Formula & Space group & System & Method & Surface energy [J/m²] \\
\hline
(1 1 0) PaVO$_{5}$ surface & Pbcm & - & r2SCAN & 1.0 \\
SrCdO2 & R-3m & (01-12) surface & r2SCAN & 0.4 \\